Computed values

Crystal & Method & Remark & Result \\
\hline
amorphous Ge20Sb15Te37Se28 & r2SCAN+rVV10 & a learned potential made the glass & harmonic specific heat at 500 K 0.241 kJ/(kg K); harmonic specific heat at 600 K 0.242 kJ/(kg K) \\
amorphous Si31Al23Sr23Zr23 oxynitride with 44% N & r2SCAN+rVV10 & a learned potential made the glass & harmonic specific heat at 100 K 0.203 kJ/(kg K); harmonic specific heat at 150 K 0.310 kJ/(kg K); harmonic specific heat at 200 K 0.398 kJ/(kg K); harmonic specific heat at 250 K 0.469 kJ/(kg K); harmonic specific heat at room temperature 0.524 kJ/(kg K); harmonic specific heat at 400 K 0.602 kJ/(kg K) \\
amorphous Nb$_{0.38}$Ti$_{0.28}$W$_{0.18}$Zr$_{0.16}$O$_{2.37}$ & r2SCAN+rVV10 & a learned potential made the glass & harmonic specific heat at 500 K 0.549 kJ/(kg K); harmonic specific heat at 600 K 0.570 kJ/(kg K) \\
amorphous silicon oxynitride (SiO$_{0.762}$N$_{0.825}$) & r2SCAN+rVV10 & a learned potential made the glass & harmonic specific heat at 500 K 0.961 kJ/(kg K); harmonic specific heat at 600 K 1.03 kJ/(kg K) \\
amorphous Ge$_{0.43}$Se$_{0.33}$Si$_{0.24}$ & r2SCAN+rVV10 & a learned potential made the glass & harmonic specific heat at 100 K 0.226 kJ/(kg K); harmonic specific heat at 150 K 0.286 kJ/(kg K); harmonic specific heat at 200 K 0.321 kJ/(kg K); harmonic specific heat at 250 K 0.341 kJ/(kg K); harmonic specific heat at room temperature 0.354 kJ/(kg K); harmonic specific heat at 400 K 0.369 kJ/(kg K) \\
an amorphous solid of 66.8% SiO2, 33.2% Li2O by moles & r2SCAN+rVV10 & a learned potential made the glass & harmonic specific heat at 100 K 0.333 kJ/(kg K); harmonic specific heat at 150 K 0.540 kJ/(kg K); harmonic specific heat at 200 K 0.711 kJ/(kg K); harmonic specific heat at 250 K 0.848 kJ/(kg K); harmonic specific heat at room temperature 0.958 kJ/(kg K); harmonic specific heat at 400 K 1.12 kJ/(kg K) \\
amorphous Te$_{0.36}$S$_{0.25}$Se$_{0.25}$Ge$_{0.14}$ & r2SCAN+rVV10 & a learned potential made the glass & harmonic specific heat at 500 K 0.290 kJ/(kg K); harmonic specific heat at 600 K 0.293 kJ/(kg K) \\
Fe$_{0.73}$Nb$_{0.14}$Ta$_{0.13}$ glass & r²SCAN & a learned potential made the glass; some cells are partly ordered & harmonic specific heat at 100 K 0.189 kJ/(kg K); harmonic specific heat at 150 K 0.247 kJ/(kg K); harmonic specific heat at 200 K 0.275 kJ/(kg K); harmonic specific heat at 250 K 0.291 kJ/(kg K); harmonic specific heat at room temperature 0.299 kJ/(kg K); harmonic specific heat at 400 K 0.309 kJ/(kg K) \\
amorphous La95Sc5 oxynitride with 19% N & r2SCAN+rVV10 & a learned potential made the glass & harmonic specific heat at 100 K 0.176 kJ/(kg K); harmonic specific heat at 150 K 0.242 kJ/(kg K); harmonic specific heat at 200 K 0.284 kJ/(kg K); harmonic specific heat at 250 K 0.311 kJ/(kg K); harmonic specific heat at room temperature 0.329 kJ/(kg K); harmonic specific heat at 400 K 0.349 kJ/(kg K) \\
amorphous silicon magnesium oxynitride (Si$_{0.8}$Mg$_{0.2}$O$_{1.4}$N$_{0.267}$) & r2SCAN+rVV10 & a learned potential made the glass & harmonic specific heat at 500 K 0.987 kJ/(kg K); harmonic specific heat at 600 K 1.05 kJ/(kg K) \\
amorphous Hf37Al33La30 oxide & r2SCAN+rVV10 & a learned potential made the glass & harmonic specific heat at 100 K 0.149 kJ/(kg K); harmonic specific heat at 150 K 0.220 kJ/(kg K); harmonic specific heat at 200 K 0.276 kJ/(kg K); harmonic specific heat at 250 K 0.318 kJ/(kg K); harmonic specific heat at room temperature 0.350 kJ/(kg K); harmonic specific heat at 400 K 0.390 kJ/(kg K) \\
amorphous InGaSnO$_x$ (In:Ga:Sn = 60:35:5) & r2SCAN+rVV10 & a learned potential made the glass & harmonic specific heat at 500 K 0.460 kJ/(kg K); harmonic specific heat at 600 K 0.474 kJ/(kg K) \\
Co$_{0.56}$Fe$_{0.23}$B$_{0.21}$ glass & r²SCAN & a learned potential made the glass & harmonic specific heat at 100 K 0.227 kJ/(kg K); harmonic specific heat at 150 K 0.324 kJ/(kg K); harmonic specific heat at 200 K 0.384 kJ/(kg K); harmonic specific heat at 250 K 0.421 kJ/(kg K); harmonic specific heat at room temperature 0.446 kJ/(kg K); harmonic specific heat at 400 K 0.474 kJ/(kg K) \\
amorphous Sn$_{0.63}$Ga$_{0.22}$Zn$_{0.15}$O$_{1.74}$ & r2SCAN+rVV10 & a learned potential made the glass & harmonic specific heat at 100 K 0.169 kJ/(kg K); harmonic specific heat at 150 K 0.253 kJ/(kg K); harmonic specific heat at 200 K 0.319 kJ/(kg K); harmonic specific heat at 250 K 0.368 kJ/(kg K); harmonic specific heat at room temperature 0.404 kJ/(kg K); harmonic specific heat at 400 K 0.451 kJ/(kg K) \\
amorphous Si$_{0.75}$Zr$_{0.17}$B$_{0.08}$O$_{1.96}$ & r2SCAN+rVV10 & a learned potential made the glass; the cells have voids & harmonic specific heat at 500 K 0.851 kJ/(kg K); harmonic specific heat at 600 K 0.905 kJ/(kg K) \\
Co-Fe-Hf glass (40 at.% Fe and 20 at.% Hf, balance Co) & r²SCAN & a learned potential made the glass; some cells are partly ordered & harmonic specific heat at 100 K 0.184 kJ/(kg K); harmonic specific heat at 150 K 0.237 kJ/(kg K); harmonic specific heat at 200 K 0.263 kJ/(kg K); harmonic specific heat at 250 K 0.277 kJ/(kg K); harmonic specific heat at room temperature 0.285 kJ/(kg K); harmonic specific heat at 400 K 0.294 kJ/(kg K) \\
amorphous Sb49Ge19Te32 & r2SCAN+rVV10 & a learned potential made the glass & harmonic specific heat at 100 K 0.176 kJ/(kg K); harmonic specific heat at 150 K 0.197 kJ/(kg K); harmonic specific heat at 200 K 0.206 kJ/(kg K); harmonic specific heat at 250 K 0.210 kJ/(kg K); harmonic specific heat at room temperature 0.212 kJ/(kg K); harmonic specific heat at 400 K 0.215 kJ/(kg K) \\
amorphous Si$_{0.63}$Ge$_{0.26}$Nb$_{0.11}$O$_{2.06}$ & r2SCAN+rVV10 & a learned potential made the glass & harmonic specific heat at 100 K 0.238 kJ/(kg K); harmonic specific heat at 150 K 0.359 kJ/(kg K); harmonic specific heat at 200 K 0.458 kJ/(kg K); harmonic specific heat at 250 K 0.539 kJ/(kg K); harmonic specific heat at room temperature 0.606 kJ/(kg K); harmonic specific heat at 400 K 0.706 kJ/(kg K) \\
Zr$_{0.47}$Cu$_{0.31}$Al$_{0.13}$Ni$_{0.09}$ glass & r²SCAN & a learned potential made the glass & harmonic specific heat at 100 K 0.229 kJ/(kg K); harmonic specific heat at 150 K 0.283 kJ/(kg K); harmonic specific heat at 200 K 0.309 kJ/(kg K); harmonic specific heat at 250 K 0.322 kJ/(kg K); harmonic specific heat at room temperature 0.330 kJ/(kg K); harmonic specific heat at 400 K 0.338 kJ/(kg K) \\
amorphous Si$_{0.5}$Na$_{0.35}$Li$_{0.15}$O$_{1.25}$ & r2SCAN+rVV10 & a learned potential made the glass & harmonic specific heat at 100 K 0.363 kJ/(kg K); harmonic specific heat at 150 K 0.540 kJ/(kg K); harmonic specific heat at 200 K 0.677 kJ/(kg K); harmonic specific heat at 250 K 0.785 kJ/(kg K); harmonic specific heat at room temperature 0.872 kJ/(kg K); harmonic specific heat at 400 K 0.998 kJ/(kg K) \\
amorphous Co55B22Fe18Sc5 & r²SCAN & a learned potential made the glass & harmonic specific heat at 100 K 0.232 kJ/(kg K); harmonic specific heat at 150 K 0.330 kJ/(kg K); harmonic specific heat at 200 K 0.390 kJ/(kg K); harmonic specific heat at 250 K 0.428 kJ/(kg K); harmonic specific heat at room temperature 0.453 kJ/(kg K); harmonic specific heat at 400 K 0.482 kJ/(kg K) \\
amorphous Al29Ti27Zr25La19 oxide & r2SCAN+rVV10 & a learned potential made the glass & harmonic specific heat at 100 K 0.193 kJ/(kg K); harmonic specific heat at 150 K 0.305 kJ/(kg K); harmonic specific heat at 200 K 0.395 kJ/(kg K); harmonic specific heat at 250 K 0.463 kJ/(kg K); harmonic specific heat at room temperature 0.513 kJ/(kg K); harmonic specific heat at 400 K 0.579 kJ/(kg K) \\
amorphous Te$_{0.4}$Si$_{0.34}$Ge$_{0.26}$ & r2SCAN+rVV10 & a learned potential made the glass & harmonic specific heat at 500 K 0.303 kJ/(kg K); harmonic specific heat at 600 K 0.306 kJ/(kg K) \\
amorphous silicon aluminum oxynitride (Si$_{0.56}$Al$_{0.44}$O$_{1.55}$N$_{0.153}$) & r2SCAN+rVV10 & a learned potential made the glass & harmonic specific heat at 100 K 0.244 kJ/(kg K); harmonic specific heat at 150 K 0.405 kJ/(kg K); harmonic specific heat at 200 K 0.543 kJ/(kg K); harmonic specific heat at 250 K 0.659 kJ/(kg K); harmonic specific heat at room temperature 0.754 kJ/(kg K); harmonic specific heat at 400 K 0.895 kJ/(kg K) \\